DFT results

bare Cu(111), reaction [C4H9O3P]H* + RuO4 → [C4H9O3P]RuO3(OH)* at a full inhibitor layer of butylphosphonic acid (bound by BuPO3H2 → PC4H10O3* + ½ H2; 5.4 per nm²), less one molecule per cell,, 1.48 nm² cell by rev-vdW-DF2//r2SCAN+rVV10 (remark: not checked against measurements; its electronic state is in doubt; the reference layer relaxed to a lower form; the top may be a constrained point on the way into the layer) → apparent barrier (transition state vs. separated reactants) 0.22 eV
a-SiO2 (4.1 OH/nm²), reaction [CH3O3S]* + MoO2Cl2 → Cl* + [CH3O3S]MoO2Cl at a full inhibitor layer of methanesulfonic acid (bound by MeSO3H + OH* → CH3SO3* + H2O; 3.4 per nm²), less one molecule per cell,, supercell area of 1.45 nm² by ωB97M-V//r2SCAN+rVV10 (remark: not checked against measurements; one patch of a glass that a learned potential made; the slab has a lower form) → apparent barrier (transition state vs. separated reactants) 0.70 eV, activation energy from the adsorbed state 1.44 eV, energy change of reaction from isolated reactants to adsorbed products -0.53 eV, energy of the separated products relative to the separated reactants 0.45 eV
clean Mo(110) surface, reaction Ru(tmm)(CO)3 → C7H5O3Ru* + H* (by C-H scission; Ru(tmm)(CO)3 = tricarbonyl(trimethylenemethane)ruthenium) at a full inhibitor layer of aniline (bound by aniline → C6H6N* + ½ H2; 2.6 per nm²), supercell area of 1.54 nm² by r2SCAN+rVV10 (remark: not checked against measurements; the inhibitors move aside, over an unknown barrier) → apparent barrier (transition state vs. separated reactants) 2.15 eV, activation energy from the adsorbed state 2.69 eV, inhibitor-induced shift in transition-state energy (inhibited minus uninhibited surface, each at its best site) 7.34 eV, energy change of reaction from isolated reactants to adsorbed products 1.05 eV
a-Si3N4 slab terminated by NH2 (4.3 nm⁻²) and NH (4.3 nm⁻²), reaction N-H* + Mo(NMe2)4 → N-Mo(NMe2)3* + HNMe2 (Mo(NMe2)4 = tetrakis(dimethylamido)molybdenum), supercell area of 1.16 nm² by ωB97M-V//r2SCAN+rVV10 (remark: r2SCAN+rVV10 missed its lab check on barriers; its edge-sharing tetrahedra may be unusually reactive; one patch of a glass that a learned potential made; the slab has a lower form) → apparent barrier (transition state vs. separated reactants) -0.16 eV